Task: estimate the LDA on r2SCAN+rVV10 geometries result for an orthorhombic (Pca2_1) Hf₀.₅Zr₀.₅O₂(001) ferroelectric capacitor with O-terminated IrO₂(100) electrodes at zero bias (8 cation planes thick, ordered alloy, rutile IrO2 strained to fit the film, abrupt single-domain model, polarization counted from cubic fluorite, with 1/2 O removed and 1/2 F added for each outermost cation at its top interface) (remark: not checked against measurements; an electrode reconstructed).
Answer: Δ[(φn,top + φn,bottom)/2] between polarization states (up − down) 0.56 eV and areal energy difference ΔE/A (polarised up minus polarised down) 0.32 J/m²